Task: estimate the r2SCAN meta-GGA result for tetragonal HfO8SiZr2 in I-42m, No. 121.
Answer: V/N 10.7 Å³/atom